| crystal | case | functional | remark | transition level above valence band of In0.5Ga0.5As (+1/0) [eV] |
|---|---|---|---|---|
| near-interface V_O plus N for Al2O3 on As-terminated In0.5Ga0.5As(001) | 1.0 Å into the amorphous Al2O3 from interface 1, the upper As-terminated (001) face of In0.5Ga0.5As against Al2O3 | HISS | one site in one model; a metastable level in HSE06; the same calculation in HSE06 missed its lab check | 0.12 |